{"formula": "N3 W1 Y1", "sg": "No. 15", "xc": "r2SCAN meta-GGA", "volume [Å³/atom]": 15.2}
{"formula": "C1 Ga1 N1 Si1", "sg": "No. 156", "xc": "r2SCAN meta-GGA", "energy of formation [eV/atom]": -0.50}
{"formula": "S3 Sc1 Sn1", "sg": "No. 148", "case": "temperature: 300, carriers: holes, doping: 19", "xc": "phonons at Γ and the response to a field (r2SCAN+rVV10)", "static permittivity, as AMSET was given it": 34.5, "polar phonon's effective energy [meV]": 30}
{"formula": "Al4 Ge2 Mn3", "sg": "No. 43", "xc": "r2SCAN meta-GGA", "density [g/cm³]": 5.45, "energy above competing phases [meV/atom]": 100, "cohesive energy [eV/atom]": 3.67, "states at Fermi level [per eV per atom]": 0.40}
{"formula": "C4 La1 Sr1", "sg": "No. 12", "xc": "r2SCAN meta-GGA", "shear modulus [GPa]": 34, "Young's modulus [GPa]": 88}
{"formula": "Al2 Be1 N4 Si1", "sg": "No. 121", "case": "temperature: 300", "xc": "HSE06 hybrid DFT", "lattice thermal conductivity in its best direction at 300 K by the Boltzmann equation in HSE06 [W/(m K)]": 126.84, "mean lattice thermal conductivity with one isotope of each element at 300 K by the Boltzmann equation in HSE06 [W/(m K)]": 115.39, "share of the heat-carrying phonons' scattering that is by four-phonon collisions at 300 K by the Boltzmann equation in HSE06 [%]": 2.2, "free path beyond which half of the heat is carried at 300 K by the Boltzmann equation in HSE06 [nm]": 134.6, "lattice thermal conductivity along a at 300 K by the Boltzmann equation in HSE06 [W/(m K)]": 107.87, "lattice thermal conductivity along b at 300 K by the Boltzmann equation in HSE06 [W/(m K)]": 107.87}
{"formula": "V6MnFe3", "sg": "R-3m", "case": "(0001) surface", "xc": "r2SCAN meta-GGA", "surface energy [J/m2]": 2.67}
{"formula": "As1 Te1 Zr1", "sg": "No. 129", "xc": "optB86b-vdW", "net moment [μB/atom]": 0.00}